Computed values

Crystal & Space group & System & Theory & G-modulus [GPa] & Young's modulus [GPa] \\
\hline
RbHfTe2 & R-3m, no. 166 & treated as non-magnetic & r²SCAN & 22 & 55.4 \\
CaTi2SnO6 & Amm2 & - & r2SCAN+rVV10 & 54 & 137 \\
YZr3Al8 & R3m, no. 160 & - & r²SCAN & 93 & 219 \\
BiSc3Te3 & P21/m & - & r2SCAN+rVV10 & 27 & 68 \\
AgMg2InS4 & Pmn21, no. 31 & - & r²SCAN & 18 & 48 \\
TiNiSb & F-43m & - & r2SCAN+rVV10 & 68 & 176 \\
Ba4LaO5 & I4, no. 79 & - & r²SCAN & 39 & 99 \\
Hg2CdSe2S & Imm2, no. 44 & - & r2SCAN+rVV10 & 13 & 37 \\
CeIrPt2B & P4mm, no. 99 & - & r²SCAN & 67 & 181 \\
Ti3W & Fm-3m & - & r²SCAN & 17 & 49 \\
Pt5Ge & C2/m, no. 12 & - & r²SCAN & 53 & 147 \\
Ge3Te4 & R-3m, no. 166 & - & r2SCAN+rVV10 & 8 & 24 \\
MgAlCrO4 spinel & Imma, no. 74 & - & r²SCAN & 93 & 240 \\
Co2ZnSi & Fm-3m & - & r²SCAN & 100 & 260 \\
Hf2AsTe2 & R-3m, no. 166 & - & r²SCAN & 21 & 51 \\
BiMnS2Cl & Pnma, no. 62 & - & r²SCAN & 25 & 62 \\
Sm2Dy3Ga4 & P21/c, no. 14 & - & r²SCAN & 35 & 89 \\
ZnBe2Te3 & Imm2 & - & r²SCAN & 36 & 88 \\
PtTe & P42/mmc, no. 131 & - & r²SCAN & 17 & 49 \\
Ca4TiN4 & P-1, no. 2 & - & r2SCAN+rVV10 & 49 & 127 \\
Sr5Ge2Bi & I4/mcm, no. 140 & - & r²SCAN & 25 & 61 \\
Ba2ReO5 & Pnma, no. 62 & - & r²SCAN & 43 & 111 \\
Heusler MgPd2Sb & - & - & GGA-PBEsol & 33 & 91 \\
ZnMoN2 & P63/mmc & - & r²SCAN & 121 & 317 \\